According to r2SCAN with semicore states, an O atom (bonded to 3 In at 2.04 to 2.13 Å) in amorphous In-Ga-Zn-O (In:Ga:Zn = 4:2:3) (defect-free, quenched sample 5) (remark: such values missed their lab check; a learned potential made the glass) has a ¹⁷O NMR quadrupolar coupling parameter C_Q of 5.20 MHz.
At the r²SCAN level, RhAl (CsCl prototype), Σ3 (111)[1-10] symmetric tilt grain boundary, Ti on Rh site (one solute atom per 0.61 nm²) (remark: not checked against measurements; the fracture surfaces are metastable) shows a Rice-Wang ΔW_sep per solute, most favorable free-surface site on either side of the fracture (< 0 embrittling) of -0.92 eV, a change in work of separation per area, solute in the most favourable surface site on either side of the fracture of -0.24 J/m² and a free surface segregation energy E_seg (bulk RhAl substitutional reference, solute in its lowest-energy site on either fracture surface, exothermic negative) of -2.11 eV.
According to PBEsol ΔSCF on r2SCAN+rVV10 geometries, an O atom (in C7H5CoO2; bonded to C) of reacted CoCp(CO)2 (inserted into a surface Si-Si bond) on Si(100)-(2×1) with the dangling bond of every dimer atom saturated by one F (coverage 0.85 per nm²) (remark: not checked against measurements; other products may be lower) has a core-level O 1s binding-energy shift (relative to O bonded to C in gaseous CoCp(CO)2) of -0.49 eV.
At the HSE06 (partly with r2SCAN force constants) + T-matrix and Boltzmann transport level, Zr on Al's site in alpha-Al2O3 (R-3c) (charge +1, no free-carrier scattering, 1e20 defects/cm³, averaged over directions) (remark: the same calculation in r2SCAN missed its lab check on dopants that give free carriers) shows a LTC at 300 K with the defect modelled solely by its mass difference ΔM of 30.6 W/(m K).
At the r²SCAN level, P42/nmc Hf0.5Zr0.5O2 containing 6.25 cation% Sn and non-compensating O vacancies on 1.56% of the O sublattice (stress-free, one quasi-random Hf15Zr15Sn2O63 cell) (remark: not checked against measurements) shows a shortest axis of the pseudocubic unit cell of 5.082 Å, an intermediate-length cell edge in the pseudocubic setting of 5.083 Å and a longest pseudocubic lattice parameter of 5.237 Å.
According to RPBE on rescaled r2SCAN geometries, a free-standing 1.04 nm thick (100) film of RuAl (Pm-3m) (7 atomic layers, both faces Al-terminated, with 5.6 F atoms/nm² adsorbed in an ordered layer on the top face, 300 K, current along [011]) (remark: not checked against measurements) has a ballistic conductance per width G/W at -0.2 eV relative to the Fermi level of 14.2 G₀/nm, a ballistic conductance per width G/W at -0.1 eV relative to the Fermi level of 12.7 G₀/nm, a ballistic conductance per width G/W at +0.1 eV relative to the Fermi level of 9.62 G₀/nm and a ballistic conductance per width G/W at +0.2 eV relative to the Fermi level of 8.65 G₀/nm.
According to r²SCAN, an In atom (bonded to 6 O; 2.85 Å from the defect) at interstitial H (charge -1; as H on metal; nearest metals Zn at 1.6 Å, In at 1.9 Å, Ga at 2.8 Å, In at 2.9 Å and In at 2.9 Å) in amorphous In-Ga-Zn oxide (In:Ga:Zn = 1:2:1) (remark: not checked against measurements; a learned potential made the glass; usually not the lowest form at this charge; without the cell's charged background, about 0.2 eV higher per unit of positive charge; with the core hole its sign may differ) has an In 1s binding energy shift in the initial-state approximation, relative to the In mean in the pristine film of -0.50 eV and an initial-state In 1s core-level binding energy shift relative to the same atom in the defect-free structure of -0.24 eV.
According to harmonic transition-state theory on r2SCAN+rVV10//rev-vdW-DF2, the ALD surface step NH3* + Br* → NH2* + HBr* on Mo(110) with 6.2 nm⁻² of preadsorbed Br (1.12 nm² cell) (remark: the same calculation in rev-vdW-DF2 missed its lab check on clean surfaces' barriers; the barrier may be too high, as the path starts above the reactants' lowest state) has a log10 of the forward rate constant in s⁻¹ at 200 °C, per site at unit coverages of -10.0, a log10 of the forward rate constant in s⁻¹ at 300 °C, per site at unit coverages of -5.9, a log10 of the forward rate constant in s⁻¹ at 400 °C, per site at unit coverages of -3.1 and a log10 of the site-normalized backward rate constant in s⁻¹ at unit coverages, 300 °C of 8.3.
At the HSE06-D3//r2SCAN+rVV10 level, 1,2,4-triazole adsorbed on α-cristobalite SiO2(101) with 2.4 OSiMe3 and 2.4 OH per nm² (coverage 0.61 per nm², intact) (remark: not checked against measurements; distant slab atoms move, so it may depend on the cell's size; one of several forms of this termination) shows an E_ads (negative for stable adsorption) of -0.91 eV.
At the ωB97X-D3(BJ) level, the gas-phase oxidative addition IrCl(CO)3 + Si2H6 → Ir(SiH3)2Cl(CO)3 shows a 298 K reaction entropy at 1 bar of -165.6 J/(mol K) and a ZPE contribution to the enthalpy of reaction of 8.4 kJ/mol.
According to HSE06, ruthenium at the strontium position in cubic SrTiO3 (Pm-3m) has a shortest Ru–O separation, defect charge +4 of 1.61 Å, a Ru dopant offset from the lattice site at q = +4 of 0.97 Å, a shortest Ru–O separation, defect charge +2 of 1.89 Å, a Ru dopant offset from the lattice site at q = +2 of 1.05 Å, a shortest Ru–O separation, defect charge +1 of 1.94 Å and a Ru dopant offset from the lattice site at q = +1 of 1.02 Å.
At the DD-PBE0 on HSE06 geometries level, a hydrogen interstitial defect in rutile TiO2 (charge 0, spin 1/2, about C1 symmetry, nucleus: O with 3 Ti at 1.88 to 2.02 Å, 2.02 Å from the atom with the most spin) shows an isotropic ¹⁷O hyperfine constant A_iso of 6.69 MHz, an axial component of the ¹⁷O hyperfine tensor, (A∥ − A_iso)/2 of -3.21 MHz and a net spin within the atom's Voronoi cell of 0.014 electrons.